Calculated properties

LaNi4Rh(010) slab (Cmmm), Ni-terminated, with 2 Ni beneath and, on the other side, LaRh-terminated, with Ni beneath by DFT-r2SCAN => mean surface excess energy per unit area 1.73 J m⁻², average isotropic surface stress (positive = tensile) 1.7 N/m
Ti2SnO6 (P-31m), Sn_i by r2SCAN with HSE06 band edges (remark: further charges may be stable) => (+/0) CTL above the VBM 3.47 eV, (+/0) CTL below the CBM 0.01 eV
BaBiO2I(010) slab (Cmcm), terminated by a half layer of I, with Ba and Bi beneath by DFT-r2SCAN => specific surface energy 0.25 J m⁻²
BaV6O11 (Cmcm) by r2SCAN+U => ΔE_f -2.64 eV atom⁻¹
half-Heusler ScNiBi (F-43m), Sn on Bi's site, in the growth that favours it most by r2SCAN with HSE06 band edges (remark: Its formation energy is below zero at every Fermi level, so either the crystal takes up this defect in bulk, or a competing phase that would limit it isn't listed) => formation energy (E_F = E_g/2) -0.54 eV
K6CdO4(10-10) slab (P6_3mc), K-terminated, with 2 K beneath, from the bulk band edges by DFT-r2SCAN => electron affinity χ -0.09 eV
AsO2 (Pnma), F_O, 4c lattice site at (0.41, 0.25, 0.44) in reduced coordinates by r2SCAN+rVV10 with HSE06 band edges (remark: further charges may be stable) => (+/−) CTL above the VBM 2.72 eV, (+/−) CTL below the CBM 2.81 eV
Sr(SCN)2 (C2/c), Li_Sr by DD-RSH-CAM (remark: further charges may be stable) => (0/−) CTL above the VBM 1.47 eV, (0/−) CTL below the CBM 5.06 eV